Calculated properties

Compound & Case & Functional & Remark & Result \\
\hline
reaction CHC* + O* → C2* + OH* on the Cu(111) surface & - & harmonic transition-state theory on rev-vdW-DF2 & this method missed its lab check on barriers & log10 of the forward rate constant in s⁻¹ at 200 °C, per site at unit coverages 4.9; log10 of the forward rate constant in s⁻¹ at 300 °C, per site at unit coverages 6.4; log10 of the forward rate constant in s⁻¹ at 400 °C, per site at unit coverages 7.4; base-10 logarithm of the per-site reverse rate constant in s⁻¹ at 300 °C and unit coverages 6.3 \\
gaseous Hf(NH2)(NMe2) & name: amido(dimethylamido)hafnium & PBE0-D3(BJ)//ωB97X-D3(BJ) & not checked against measurements; more diffuse functions might bind the anion more & adiabatic EA 0.17 eV; vertical electron detachment energy of the anion 0.29 eV \\